Li3 Mn2 Ni1 P3 (space group No. 129)
functional: r2SCAN
formation energy from the elements: -0.72 eV per atom

Na1 P1 (space group No. 20)
functional: r2SCAN
formation energy from the elements: -0.45 eV per atom

ordered CI<sub>2.5</sub>Cl<sub>4.5</sub> (space group No. 1)
functional: r²SCAN+D4
formation energy from the elements: -0.15 eV per atom

Mn3Bi2Sb (space group P63/mmc)
functional: r2SCAN
formation energy from the elements: -0.10 eV per atom

Cs1 Na1 O1 (space group No. 63)
functional: r2SCAN
formation energy from the elements: -1.04 eV per atom

Lu1 O6 Pb2 Sb1 (space group No. 14)
functional: r²SCANh
formation energy from the elements: -2.04 eV per atom

ferruccite (NaBF4) (space group Cmcm)
functional: r2SCAN
formation energy from the elements: -3.18 eV per atom
expt.: formation enthalpy -1774 kJ/mol (single crystal, 298 K)

spinel LiCrGeO<sub>4</sub> (space group No. 74)
functional: r2SCAN
formation energy from the elements: -2.17 eV per atom

Tl2PbSnF6 (space group R3)
functional: r²SCAN+rVV10
formation energy from the elements: -2.24 eV per atom

Ca2AlAsO6 (space group P21/c)
functional: HSE06
formation energy from the elements: -2.54 eV per atom

Eu1 Mn2 Sb2 (space group No. 164)
functional: r2SCAN
formation energy from the elements: -0.67 eV per atom

LaIr3B2 (space group P6/mmm)
functional: r2SCAN
formation energy from the elements: -0.71 eV per atom

CaZn2As2 (space group P-3m1)
functional: r²SCAN+rVV10
formation energy from the elements: -0.80 eV per atom

cubic perovskite CsZnF<sub>3</sub>
functional: r2SCAN
formation energy from the elements: -2.75 eV per atom

I1 Na2 Ni2 O4 (space group No. 10)
functional: r2SCAN
formation energy from the elements: -1.27 eV per atom

He2 Mo1 S2 (space group No. 156)
functional: r²SCAN+rVV10
formation energy from the elements: -0.56 eV per atom